(010) ordered Sn0.5Ge0.5N surface in Ima2, 3.9 Å film by DFT-PBE -> mean nearest-neighbor separation 1.883 Å, slab thickness between the outermost nuclei 2.263 Å, minimum interatomic distance 1.741 Å